First-principles data

With r²SCAN, we obtain for Sr$_4$V$_2$O$_9$ (P$\bar{3}$c1) a pressure coefficient of the band gap dE_g/dP of 28.1 meV/GPa, a calculated band gap volume deformation potential of -2.76 eV, a calculated volume deformation potential of the minimum direct band gap of -2.28 eV and a bulk modulus (K) of 98.2 GPa. With r²SCAN, we obtain for LaTa$_3$O$_9$ (C2/m) a pressure coefficient of the band gap dE_g/dP of 10.5 meV/GPa, a calculated band gap volume deformation potential of -2.33 eV and a bulk modulus (K) of 221 GPa. Calculations on MgCdSeS (P3m1) with r2SCAN+rVV10 yield a pressure coefficient of the band gap dE_g/dP of 58.0 meV/GPa, a calculated band gap volume deformation potential of -3.30 eV, a calculated volume deformation potential of the minimum direct band gap of -3.30 eV and a bulk modulus (K) of 56.8 GPa. With r²SCAN, we obtain for ZnSnAsP (I212121) a pressure coefficient of the band gap dE_g/dP of 74.5 meV/GPa, a calculated band gap volume deformation potential of -5.05 eV, a calculated volume deformation potential of the minimum direct band gap of -5.05 eV and a bulk modulus (K) of 67.8 GPa. With r2SCAN+U, we obtain for Mg$_2$CrTa$_2$O$_8$ (P$\bar{1}$) a pressure coefficient of the band gap dE_g/dP of -82.4 meV/GPa, a calculated band gap volume deformation potential of 9.68 eV, a calculated volume deformation potential of the minimum direct band gap of 9.56 eV, a slope of ln(magnetic moment) vs. ln(volume) of 0.22 and a bulk modulus (K) of 117 GPa. With r²SCAN, we obtain for SrCeN$_2$ (R$\bar{3}$m) a pressure coefficient of the band gap dE_g/dP of -10.7 meV/GPa, a calculated band gap volume deformation potential of 1.33 eV, a calculated volume deformation potential of the minimum direct band gap of 4.49 eV and a bulk modulus (K) of 124 GPa. Calculations on barium amide (Ba(NH$_2$)$_2$) (I4$_1$/amd) with r²SCAN yield a pressure coefficient of the band gap dE_g/dP of 58.6 meV/GPa, a calculated band gap volume deformation potential of -1.10 eV and a bulk modulus (K) of 18.8 GPa. With r²SCAN, we obtain for AcH3F6 (R3m) a pressure coefficient of the band gap dE_g/dP of 77.3 meV/GPa, a calculated band gap volume deformation potential of -4.16 eV, a calculated volume deformation potential of the minimum direct band gap of -4.16 eV and a bulk modulus (K) of 53.8 GPa. Calculations on HgSnS (P3m1) with r2SCAN+rVV10 yield a pressure coefficient of the band gap dE_g/dP of -542 meV/GPa, a calculated band gap volume deformation potential of 10.1 eV, a calculated volume deformation potential of the minimum direct band gap of 5.30 eV and a bulk modulus (K) of 18.6 GPa. Calculations on NiIn$_2$GeO$_6$ (R3) with r2SCAN+U yield a pressure coefficient of the band gap dE_g/dP of 23.3 meV/GPa, a calculated band gap volume deformation potential of -4.05 eV, a slope of ln(magnetic moment) vs. ln(volume) of 0.00 and a bulk modulus (K) of 174 GPa. With r²SCAN, we obtain for barium iodate (Ba(IO$_3$)$_2$) (C2/c) a pressure coefficient of the band gap dE_g/dP of -65.6 meV/GPa, a calculated band gap volume deformation potential of 1.50 eV, a calculated volume deformation potential of the minimum direct band gap of 1.22 eV and a bulk modulus (K) of 22.8 GPa. With r2SCAN+U, we obtain for LaTiO3 (R-3c) a pressure coefficient of the band gap dE_g/dP of -15.1 meV/GPa, a calculated band gap volume deformation potential of 2.69 eV, a slope of ln(magnetic moment) vs. ln(volume) of 0.46 and a bulk modulus (K) of 178 GPa.